crystal; symmetry; system; theory; result
NbMnP; Pnma; -; PBE; longest distance from Mn to its first shell of neighbours 2.914 Å
MnVO₄; Cmcm; -1.5% uniaxial strain along [100]; LDA; "longest distance from Mn to its first shell of neighbours 1.903 Å; mean transverse strain 0.664 %"
MnFe₇B₄; Cmm2; -; PBEsol; longest distance from Mn to its first shell of neighbours 2.647 Å
MnCoOS; Cm; -1% uniaxial strain along [010]; PBE; "longest distance from Mn to its first shell of neighbours 2.091 Å; mean transverse strain 0.265 %"
LiMnRhO₄; Imma; -2% uniaxial strain along [100]; PBEsol; "longest distance from Mn to its first shell of neighbours 1.911 Å; mean transverse strain 0.533 %"
Mn₂FeO₃; P2/m; -2.25% biaxial strain in the (001) plane; PBE; "longest distance from Mn to its first shell of neighbours 2.197 Å; strain normal to the (001) plane 2.129 %"
Mg₂MnSe₃; C2/m; +1% biaxial strain in the (100) plane; PBEsol; "longest distance from Mn to its first shell of neighbours 2.728 Å; strain normal to the (100) plane -0.658 %"
MnCoPdNi; Pmm2; +2% biaxial strain in the (010) plane; PBEsol; "longest distance from Mn to its first shell of neighbours 2.871 Å; strain normal to the (010) plane -2.456 %"
Cd₂MnZnTe₄; Cm; +1% uniaxial strain along [100]; PBEsol; "longest distance from Mn to its first shell of neighbours 2.720 Å; mean transverse strain -0.301 %"
CrMnSi₂; P2₁; +3% uniaxial strain along [010]; PBE; "longest distance from Mn to its first shell of neighbours 2.868 Å; mean transverse strain -0.689 %"
Mn₄NiZn₅; Cmmm; +1% biaxial strain in the (001) plane; PBEsol; "longest distance from Mn to its first shell of neighbours 3.047 Å; strain normal to the (001) plane -1.681 %"
PrMnCo; Ima2; -2.4% biaxial strain in the (001) plane; PBE; "longest distance from Mn to its first shell of neighbours 2.561 Å; strain normal to the (001) plane 2.974 %"